DFT results

AlCuS2 in R3m, rhombohedral; WC; theoretical energy band gap: 0.00 eV; vs experimental value: AlCuS2 (chalcopyrite, I-42d): band gap = 3.5 eV
Co3CuAl4 in P3m1, on the lattice of Co3CuIn4; HSE06; theoretical energy band gap: 0.00 eV
Ni5HfAs in P4/mmm, tetragonal; vdW-DF2; theoretical energy band gap: 0.00 eV
Sn2GeSe3 in C2/c, monoclinic; LDA; theoretical energy band gap: 0.00 eV